Calculated properties

Crystal	System	Method	DOS within ~0.2 eV of EF [states/eV per atom]	Spin polarization around the Fermi energy [%]	max. atomic spin moment ms [μB]
NbV₂Ga₂	(001) film, ~10 Å thick ({110} of the parent tetragonal lattice)	GGA-PBEsol	1.025	-1.63	1.046